With DFT (LDA), we obtain for InP (remark: doubtful) a static dielectric constant ε0 of 14.9. Measurements on it find a static permittivity of 12.4 (zincblende, 298 K).
Calculations on NaPd3 (space group I4/mmm) (+2% biaxial strain in the (001) plane) with DFT-PBE yield a calculated energy gap of 0.00 eV.